Calculated properties

Q: What does DFT (PBEsol) give for ordered Sn0.5Ge0.5O2 in Cmmm?
A: The softest optical mode frequency at q = 0 (negative if unstable) is 116.0 1/cm.